Calculated properties

| crystal | space group | system | theory | remark | result |
|---|---|---|---|---|---|
| Al (aluminum) | Fm-3m, cubic | CTB on (111), under 2% compressive biaxial strain in the plane | DFT-r2SCAN | not checked against measurements | planar fault energy 66.8 mJ/m² |
| a-SiO2 slab with 4.1 surface OH per nm² | - | reaction O-H* + SiMe3(NEt2) → O-SiMe3* + HNEt2 (SiMe3(NEt2) = (diethylamino)trimethylsilane), 1.45 nm² cell | rev-vdW-DF2//r2SCAN+rVV10 | r2SCAN+rVV10 missed its lab check on barriers; one patch of a glass that a learned potential made; the reference surface relaxed to a lower form; the slab has a lower form | E_TS relative to the separated reactants -0.60 eV; largest barrier from any local minimum along the path 0.68 eV |
| pristine tungsten (110) substrate | - | surface W atom (bonded to 10 W, and to 2 C of the adsorbate; 0.2 Å above the adsorbate-free surface's top heavy atom) beside reacted tricarbonyl(2,3-dimethylbutadiene)ruthenium (split into C8H10O2Ru (on W) and CO (on W)), coverage 0.88 per nm² | PBEsol ΔSCF on r2SCAN+rVV10 geometries | its lab check passed, but had no case like this; other products may be lower | W 4f7/2 BE (vs. E_F, one-point calibration to experiment) 31.23 eV; ΔBE(W 4f7/2) vs. the substrate peak -0.17 eV |
| adsorbed Cl atom (Cl_ad) on free-standing monolayer 1T-HfSe2 | - | - | r2SCAN+rVV10 | - | stable defect charge q (E_F = midgap) -1 e |
| amorphous form of InGaZnO4 | - | O atom (bonded to 1 Ga and 2 Zn; to 2 Ga and 2 Zn without the defect; 3.96 Å from the defect) at interstitial H (charge -1; as H on metal; nearest metals Zn at 1.7 Å, Zn at 1.8 Å, In at 2.2 Å, Zn at 2.5 Å and In at 3.2 Å) | DFT-r2SCAN | not checked against measurements; a learned potential made the glass; usually not the lowest form at this charge; without the cell's charged background, about 0.2 eV higher per unit of positive charge; with the core hole its sign may differ | O 1s BE shift (initial state only) vs. mean O BE of the defect-free film -0.04 eV; initial-state O 1s core-level binding energy shift relative to the same atom in the defect-free structure -0.21 eV |
| cubic scandia | Ia-3, cubic | C_i diffusion, path: the lowest for long-range travel, charge +4 | DFT-PBEsol | not checked against measurements | migration energy barrier 1.72 eV |
| ZrO2, polar orthorhombic phase (Pca21) | - | (111) film at -3% biaxial strain, uniform polarization reversal with the polar and spacer layers swapping roles | DFT-r2SCAN | the same calculation in r2SCAN+rVV10 missed its lab check; real films switch at far lower fields | intrinsic coercive field from max. dE/dP along the path, forward switching 9.6 MV/cm; intrinsic coercive field for backward switching, from the steepest slope of the energy path 9.7 MV/cm |
| the reaction Ru(acac)2* → Ru(CH3C(O)CHC(CH2)O)(acac)* + H* on Ru(0001) | - | acac: acetylacetonate | r2SCAN+rVV10//rev-vdW-DF2 | this method puts whole depositions too far uphill | surface reaction energy ΔE, each adsorbate in its own cell -0.81 eV |
| diamond (carbon) | - | La at a substitutional site, charge -1, no free-carrier scattering | r2SCAN + T-matrix and Boltzmann transport | this method missed its lab check on dopants that give free carriers; rough, as it's largely extrapolated to long waves | κ_lat(300 K) at a defect concentration of 1×10²¹ cm⁻³ 77.4 W m⁻¹ K⁻¹ |
| solid Hf(C5H5)2(CH6B)2 (CH6B has SMILES [BH3-]C) | - | molecular crystal, space group Pna21, 4 formula units per primitive cell, hypothetical packing copied from the Zr analogue | r2SCAN-D4//rev-vdW-DF2 | the same calculation in rev-vdW-DF2 missed its lab check on differences between like compounds | ΔE_sub (static, no vibrations) 102.1 kJ mol⁻¹; sublimation enthalpy at 298 K, estimated as the static lattice energy magnitude minus 2RT 97.1 kJ mol⁻¹; D4 dispersion correction to the static sublimation energy 60.1 kJ mol⁻¹ |
| TaN (tantalum mononitride) | P-62m, hexagonal | F_i diffusion, on the way F takes a site of N and pushes that atom out, in the fastest direction, along [001], under 1 bar each of HF and H2, as if the solution stayed dilute and no compound formed | PBEsol + harmonic transition-state theory on rescaled r2SCAN geometries and vibrations | not checked against measurements; a lower path may have been missed | log₁₀[Φ/(atoms m⁻¹ s⁻¹)] at 100 °C -68.5; log₁₀[Φ/(atoms m⁻¹ s⁻¹)] at 400 °C -30.1; log₁₀[Φ/(atoms m⁻¹ s⁻¹)] at 800 °C -12.2 |
| reaction of an adsorbed chlorine atom with H2O* to produce surface-bound HCl and OH species on the Si-terminated C49-TiSi2(021) facet (unit cell with a < c < b) | - | - | harmonic transition-state theory on r2SCAN+rVV10//rev-vdW-DF2 | the same calculation in rev-vdW-DF2 missed its lab check on barriers | log10 k_fwd (s⁻¹ per site, unit coverages) at 200 °C 5.2; log10 k_fwd (s⁻¹ per site, unit coverages) at 300 °C 6.3; log10 k_fwd (s⁻¹ per site, unit coverages) at 400 °C 7.1; log10 of the reverse rate constant in s⁻¹ at 300 °C, per site at unit coverages 8.0 |
| otherwise H-passivated 4H-SiC(0001) surface with bilayer-high steps | - | reaction H2O(g) → OH* + H* (dissociative adsorption; OH goes to the Si atom and H to the C atom) at an atom of a step's edge and a top atom bonded to it (bare C and bare Si), 2.62 nm² cell | HSE06-D3(BJ)//r2SCAN+rVV10 | not checked against measurements | energy of adsorption before reaction, with negative values for bound states -1.29 eV; reaction energy ΔE, separated reactants → product -3.96 eV |
| aqueous [Zr(OH)3(H2O)3]⁺ | - | distorted octahedral, singlet | B3LYP-D4/C-PCM with no outer waters | - | harmonic frequency of the highest-energy normal mode 3834 cm⁻¹ |
| gas-phase reaction Ir(Me-amd)(chd) → Ir(Me-amd) + chd | - | Me-amd: N,N'-dimethylacetamidinato, chd: 1,3-cyclohexadiene | a collision-limit estimate on r2SCAN-D4//PBE0-D3(BJ) | not checked against measurements | upper-bound log10 k(p→∞) at 200 °C, with k in s⁻¹ -25.5; upper-bound log10 k(p→∞) at 300 °C, with k in s⁻¹ -17.4; upper-bound log10 k(p→∞) at 400 °C, with k in s⁻¹ -11.7 |
| SiIN(CH3)2* → N(CH3)2* + SiI* on TiSi(210) (Si-term., b < c < a) | - | - | RPBE//rev-vdW-DF2 | not checked against measurements | surface reaction energy ΔE, each adsorbate in its own cell 0.55 eV |
| a 6-atom Rh cluster on Cu(100) | - | lowest form found, unreacted with the surface | DFT-PBEsol | the same calculation in r2SCAN+rVV10 missed its lab check | per-atom dissociation energy of the supported cluster into isolated adatoms 0.85 eV; adatom detachment energy (one atom, final state an isolated adatom) 1.61 eV; excess energy per atom relative to the bulk metal 0.96 eV; cohesive energy per atom of the adsorbed cluster, including its bonding to the surface, vs. free atoms (positive = bound) 5.71 eV; dissociation energy into adsorbed 3-atom and 3-atom clusters 1.98 eV |
| Si0.5Ge0.5(100)-(2×1), with one H on each dimer atom | - | band of the bend of SiH bonded to two Ge and Si (4 modes per cell) at the reacting site before the step Si-H* + Hf(NMe2)4 → Si-Hf(NMe2)3* + HNMe2, 1.2 nm² cell | r2SCAN+rVV10 | one random arrangement of the alloy | harmonic vibrational frequency (intensity-weighted average) 616 cm⁻¹; harmonic freq. (deuterated, H → D) 457 cm⁻¹ |
| pristine Cu2O(111) | - | ordered monolayer of the thiol C6H6S (R-SH → RS* + H*, R = phenyl, H* on a surface anion), 3.23 molecules per nm², 1 per cell | r2SCAN+rVV10 on rev-vdW-DF2 geometries | not checked against measurements; a non-stoichiometric surface may be more stable; includes a rearrangement of the surface | energy of reaction per attached molecule starting from the unfunctionalised substrate and the gas (negative if downhill) -2.35 eV |
| diamond cubic silicon | - | complex formed by Zn at a substitutional site and As at a substitutional site, in its lowest form at each charge | DFT-HSE06 | the spin is unsure; a charge isn't stable at this strain | E_v-referenced +1/0 charge-state transition energy at -2% biaxial strain in the (001) plane, most favourable orientation -0.131 eV; E_v-referenced +1/0 charge-state transition energy at +2% biaxial strain in the (001) plane, most favourable orientation -0.170 eV; CTL (+1/0) from the valence band edge at -1% strain, [110] uniaxial loading, most favourable orientation -0.084 eV; CTL (+1/0) from the valence band edge at +1% strain, [110] uniaxial loading, most favourable orientation -0.014 eV |
| aqueous cleavage of the Si-H bond of Si(OSiH3)(SiH3)(OH)-H (a cluster model of silicon with oxygen) by water | - | 3 further explicit waters, in pure water, an alternative to the lowest path found, associative path | ωB97M-V/SMD//B3LYP-D4 | this method missed its lab check | largest free energy barrier at 25 °C measured from the reactants or any preceding minimum 97.0 kJ mol⁻¹ |
| AlN | P63mc | ordered alloy with Ca on 1 of 8 Al sites, wurtzite structure, neutral Al7CaN8 cell of symmetry Cm, in shear on (10-10) along [-12-10], other stresses relaxed | DFT-r2SCAN | the cell distorts with no load, and only one orientation of that was followed | bond distance r_Al–N (bond with the largest elongation, shear strain 17.5%) 1.962 Å; bond distance r_Al–N (bond with the largest elongation, shear strain 21%) 1.990 Å; bond distance r_Al–N (bond with the largest elongation, shear strain 21.9%) 2.001 Å; bond distance r_Al–N (bond with the largest elongation, shear strain 22.8%) 2.015 Å; bond distance r_Al–N (bond with the largest elongation, shear strain 24.5%) 2.136 Å |
| gas-phase dissociative ionization e⁻ + SiMeEt → SiEt + CH3⁺ + 2 e⁻ | - | - | B2GP-PLYP-D3(BJ)//ωB97X-D3(BJ) | not checked against measurements | thermochemical threshold E_th(0 K) 12.85 eV |
| ordered Ge0.25Si0.75 | P-4m2, tetragonal | Mn interstitial defect, an ordered alloy | DFT-HSE06 | - | distance between Mn and its nearest neighbor Si in the +2 charge state 2.49 Å; distance between Mn and its nearest neighbor Si in the +1 charge state 2.47 Å |